DFT results

[r2SCAN] YMnAs in P4/nmm: maximum local moment m_max = 3.67 μ_B, net magnetization = 0.66 T, abs((N_↑ − N_↓)/(N_↑ + N_↓)) at E_F = 21 %, energy by which FM order is favored over the best competing order = 7.7 meV per magnetic atom
[r2SCAN] Cs3Cu6O8 in P2/m: mass density = 4.86 g/cm^3, ΔE vs. competing phases = 75 meV/atom, cohesive energy (E_coh) = 3.75 eV atom⁻¹